First-principles data

Q: What does HSE03 give for CuTi4Sc [P4/mmm, tetragonal]?
A: The calculated band gap is 0.00 eV.